Simulation summary

| formula | theory | R_Nb–N (reacting bond in reactant 1) [Å] | Nb–N Mayer bond order in the first reactant (reacting bond) | Hirshfeld charge q_Nb in reactant 1 [e] | bond distance d(B–Cl) (reactant 2, reacting bond) [Å] | Mayer's bond order for the reacting boron-chlorine bond in the second-listed reactant | charge on the boron centre in the second reactant by Hirshfeld partitioning [e] |
|---|---|---|---|---|---|---|---|
| the gas-phase ligand exchange Nb((CH3)3CN)(N(CH3)2)3 + BCl3 → Nb((CH3)3CN)(N(CH3)2)2Cl + BCl2N(CH3)2 | ωB97X-D3(BJ) | 2.00 | 0.85 | 0.78 | 1.74 | 1.33 | 0.16 |